Computed values

the aqueous cleavage of the Si-H bond of Si(SiH3)3-H (a cluster model of silicon) by F⁻, no further explicit waters, etchant at 1 mol/L, associative path | ωB97M-V/SMD//B3LYP-D4 (remark: this method missed its lab check; no saddle was found, so a constrained structure stands in for it; in ωB97M-V/SMD it lies below a neighboring minimum, so is no barrier from that side; with so few waters the separated reactants lie too high, so the etchant seems too reactive) | Gibbs free energy change ΔG on going from the separated reactants to the second TS (Si–H scission) at 25 °C 67.1 kJ/mol
hexagonal lanthanum sesquioxide [P3̄m1], Fe replacing La, charge +2, spin 7/2, about Cs symmetry, nucleus: O with 1 Fe at 1.91 Å and 3 La at 2.61 to 2.85 Å, 1.91 Å from the atom with the most spin | HSE06 | ¹⁷O isotropic hyperfine coupling constant -13.0 MHz | ¹⁷O dipolar hyperfine coupling T (A∥ = a_iso + 2T) 2.13 MHz | ¹⁷O NQCC 0.33 MHz | asymmetry parameter η 0.07 | Voronoi atomic spin population ρ 0.432 electrons | integrated s spin density inside the atomic PAW sphere 0.013 electrons
MoCp2Cl2 adsorbed on Mo(110) precovered with 11.4 H per nm², 1.75 nm² cell | r²SCAN+rVV10//rev-vdW-DF2 (remark: the same calculation in rev-vdW-DF2 missed its lab check on clean surfaces; an adsorbed state may be short-lived) | adsorption energy, with more negative values meaning stronger binding -2.53 eV
a-InGaZnO (In:Ga:Zn = 5:1:6) with one O atom replaced by Cl, mean over sites | r²SCAN (remark: a learned potential made the glass; not checked against measurements; a lower hop is often missed; one hop doesn't show how mobile it is; the sites that gave a value needn't be typical) | lowest energy barrier for one Cl jump between sites at charge state +1 1.50 eV
reactant complex of the gas-phase ligand exchange Ti(N(CH3)2)3Cp + Al(CH3)3 → Ti(N(CH3)2)2(CH3)Cp + Al(N(CH3)2)(CH3)2, singlet | PW6B95-D3(BJ)//ωB97X-D3(BJ) (remark: not checked against measurements) | ΔH(298 K) relative to separated reactants -95.1 kJ/mol
antipolar orthorhombic (Pbca) ZrO₂ co-doped with 3.12 cat.% Y and 3.12 cat.% V, stress-free, one quasi-random Zr30YVO64 cell | r²SCAN (remark: not checked against measurements) | theoretical band gap Eg (counting any defect levels) 2.04 eV
monoclinic zirconium(IV) oxide, La replacing Zr, charge +2, spin 3/2, about C1 symmetry, nucleus: O with 3 Zr at 2.09 to 2.27 Å and 1 O at 2.31 Å, 8.04 Å from the atom with the most spin | PBEsol on HSE06 geometries (remark: a lower, rearranged state exists) | ¹⁷O isotropic hyperfine coupling constant -10.5 MHz | ¹⁷O dipolar hyperfine coupling T (A∥ = a_iso + 2T) -18.9 MHz | ¹⁷O NQCC -5.79 MHz | Voronoi atomic spin population ρ 0.377 electrons
N_O-H complex near the a-Al₂O₃/a-InGaZnO₄ interface, 6.6 Å into the amorphous InGaZnO4 from interface 2 | HSE06 (remark: one site in one model; shallow levels aren't counted; the passivant doesn't stay bonded at the defect; includes a wider rearrangement of the stack; a more oxidized form may be more stable; its depth differs with its charge) | preferred charge state for a Fermi level at the valence band top of amorphous InGaZnO₄ 6 e | stable charge q with the Fermi energy at the amorphous InGaZnO₄ conduction-band edge 0.00 e
alpha-quartz germanium(IV) oxide, N–H complex (N_O–Hᵢ), charge 0, C1 symmetry, atom: the defect's N, with 1 H and 2 Ge as neighbours | r²SCAN | on-site force constant along the stiffest axis (all other atoms fixed) 50.5 eV/Å² | on-site force constant along the intermediate principal axis (all other atoms fixed) 40.8 eV/Å² | on-site force constant along the softest direction (all other atoms fixed) 7.44 eV/Å²
w-ZnO with 12.5% Sc and 6.25% compensating vacancies on the cation sublattice, stress-free, one quasi-random Zn39Sc6O48 cell | r²SCAN+rVV10 | volumetric mass density 5.245 g/cm³ | effective IR-active phonon frequency for E ⊥ c 406 cm^-1 | effective polar phonon frequency along c 335 cm^-1
amorphous indium gallium oxide with an atomic In:Ga ratio of 1:2, Ga atom (neighbours O at 1.84, 1.99, 2.12 and 2.15 Å; H at 1.58 Å; nearest metal Ga at 2.94 Å; 1.58 Å from the defect) at an O vacancy holding one H (charge +1; as H on metal; the missing O was bonded to 3 Ga; nearest metals Ga at 1.9 Å, Ga at 2.3 Å, Ga at 2.7 Å, Ga at 2.9 Å and Ga at 2.9 Å) | r²SCAN ΔSCF (remark: not checked against measurements; a learned potential made the glass; without the cell's charged background, about 0.2 eV higher per unit of positive charge) | Ga 2p XPS binding energy shift vs. the mean over Ga atoms in the defect-free film -0.15 eV
adsorbate-free Rh (111) facet, surface Rh atom (bonded to 9 Rh, and to C and 2 Co of the adsorbate; 0.1 Å above the adsorbate-free surface's top heavy atom) beside intact adsorbed dicobalt hexacarbonyl tert-butylacetylene, coverage 1.01 per nm² | PBEsol ΔSCF on r²SCAN+rVV10 geometries (remark: its lab check passed, but had no case like this; partly dissociated, with a bond stretched by over 18%; at best metastable, as a reacted form is lower) | Rh 3d5/2 BE (vs. EF, one-point calibration to experiment) 307.25 eV | Rh 3d5/2 binding energy shift relative to the substrate peak 0.03 eV
orthorhombic zirconium disilicide [Cmcm], freestanding NW (wire axis ∥ [100], D = 0.83 nm), 12 atoms per repeat, as Zr4Si8, 300 K, current along the wire | PBEsol on rescaled r²SCAN geometries (remark: not checked against measurements; partly reconstructed from the ideal cut) | Sharvin conductance 2.17 G₀ | ballistic conductance per unit area 0.314 ×10¹⁵ S/m² | ballistic conductance per unit area relative to bulk 0.924 | conductivity ratio σ/σ_bulk assuming equal, constant relaxation times 0.486
(111) surface of CdF₂, reaction Cd(acac)* + F* → Cd vacancy + CdF(acac)(g) at a top Cd atom (originally bonded to 7 F), 1.50 nm² cell | rev-vdW-DF2//r²SCAN+rVV10 (remark: not checked against measurements) | etch product desorption energy 3.37 eV
S added to a Ga dangling bond backed by two As and one O, near the interface between Al₂O₃ and the cation-terminated (001) face of In₀.₅Ga₀.₅As, 0.4 Å into the In0.5Ga0.5As from interface 1, the upper cation-terminated (001) face of In0.5Ga0.5As against Al2O3 | r²SCAN (remark: one site in one model; the site was built around H, so may be tight; a lower structure may be missing; the passivant also bonds to other atoms; not checked against measurements) | passivation reaction energy (negative if exothermic) exchanging atoms with orthorhombic S8 (Fermi level at mid-gap of In0.5Ga0.5As) -0.65 eV | passivation reaction energy (negative if exothermic) from H2S, releasing H2 (Fermi level at mid-gap of In0.5Ga0.5As) -0.37 eV
hydroxylated (0001) surface of wurtzite ZnO with 5.6 bridging OH groups per nm², O atom (in C3H9O3Sn; bonded to C and Sn; one of 2 alike) of the adsorbed product of the step O-H* + Sn(OMe)4 → O-Sn(OMe)3* + MeOH, coverage 0.92 per nm² | r²SCAN ΔSCF on r²SCAN+rVV10 geometries (remark: its lab check passed, but had no case like this; the slab has an unscreened polarization field; the product may have lower forms) | screening component of the substrate-referenced oxygen 1s binding-energy shift 0.98 eV